Simulation summary

α-cristobalite SiO2(101) with 4.9 single silanols per nm², etch step (*O)3Si(CF3) + HF(g) + H2O(g) → (*O)2SiF(CF3) + *OH + H2O(g) (HF breaking the Si-O back bond, with H2O as the proton's relay), 1.63 nm² cell by rev-vdW-DF2//r2SCAN+rVV10 (remark: not checked against measurements; a better way to the gas may need less; the product is barely a minimum) -> energy required to desorb the volatile reaction product 0.64 eV